At the TASK level, an O vacancy with added OH near the interface of SiO2 on Si(001) (model 2) (depth in Si = 0.8 Å, relative to interface 1) (remark: one site in one model; shallow levels aren't counted; a lower structure may be missing) shows a stable charge with the Fermi level at the VBM of Si of 1 e and a stable charge with the Fermi level at the CBM of Si of -1 e.